{"formula": "Sn2HfGeN4", "sg": "Cm", "xc": "DFT (LDA)", "enthalpy of mixing ΔH_mix from the Ima2 end members SnGeN2 and SnHfN2 [meV/atom]": 0.456}